Computed values

## a-TiO2 (4.1 OH/nm²), reaction O-H* + MoCl5 → O-MoCl4* + HCl at a full inhibitor layer of butylphosphonic acid (bound by BuPO3H2 + OH* → PC4H10O3* + H2O; 3.4 per nm²), lateral cell area: 1.46 nm²
optB88-vdW//r2SCAN+rVV10 results
remark: not checked against measurements; from a constrained structure, not a true saddle; one patch of a glass that a learned potential made
apparent barrier (transition state vs. separated reactants): 1.92 eV
ΔE‡ (from the adsorbed state): 2.88 eV
E_TS(inhibited) − E_TS(uninhibited), each at its best site: 2.81 eV